Simulation summary

[DFT (PBEsol)] ordered Ga₀.₄Al₀.₆N (R3m): lattice constant a = 3.130 Å, lattice constant c = 38.32 Å, density = 4.451 g/cm³, mean distance to the nearest neighbour = 1.902 Å, shortest distance from Al to its first shell of neighbours = 1.887 Å, longest distance from Al to its first shell of neighbours = 1.909 Å
[DFT (PBE)] BaHfInSi2 (Cmmm), at 1 GPa: lattice constant a = 10.86 Å, lattice constant b = 11.44 Å, lattice constant c = 3.878 Å, density = 6.710 g/cm³, mean distance to the nearest neighbour = 2.765 Å, shortest distance from Si to its first shell of neighbours = 2.346 Å
[DFT (PBEsol)] Cd1 S1 Se1 Zn1 (P3m1), at a pressure of 4 GPa: lattice constant a = 3.919 Å, lattice constant c = 6.630 Å, density = 5.439 g/cm³, mean distance to the nearest neighbour = 2.387 Å, shortest distance from Cd to its first shell of neighbours = 2.455 Å, longest distance from Cd to its first shell of neighbours = 2.536 Å
[DFT-LDA] Co1 Hg1 O4 Pd2 (C2/m): lattice constant a = 11.81 Å, lattice constant b = 2.805 Å, lattice constant c = 5.966 Å, density = 9.031 g/cm³, mean distance to the nearest neighbour = 1.921 Å, β of the conventional cell = 93.42 °
[DFT (PBE)] Sc3InAlN5 (R3m), +2% uniaxial strain along [1-100]: lattice constant a = 3.221 Å, lattice constant c = 38.41 Å, density = 5.072 g/cm³, mean distance to the nearest neighbour = 2.212 Å, shortest distance from Sc to its first shell of neighbours = 2.228 Å, longest distance from Sc to its first shell of neighbours = 2.294 Å
[rev-vdW-DF2] MoVS4 (P-6m2), +1% uniaxial strain along [1-100]: lattice constant a = 3.186 Å, lattice constant c = 12.05 Å, density = 4.341 g/cm³, mean distance to the nearest neighbour = 2.380 Å, shortest distance from V to its first shell of neighbours = 2.352 Å, longest distance from V to its first shell of neighbours = 2.360 Å
[r2SCAN meta-GGA] Ca1 O6 Sn2 Sr1 (Imm2): lattice constant a = 5.696 Å, lattice constant b = 7.989 Å, lattice constant c = 5.702 Å, density = 5.902 g/cm³, mean distance to the nearest neighbour = 2.128 Å
[DFT (PBEsol)] Zn2GeSiN4 (Pc), -3% biaxial strain in the (010) plane: lattice constant a = 4.956 Å, lattice constant b = 5.456 Å, lattice constant c = 7.877 Å, density = 5.757 g/cm³, mean distance to the nearest neighbour = 1.809 Å, shortest distance from Zn to its first shell of neighbours = 1.972 Å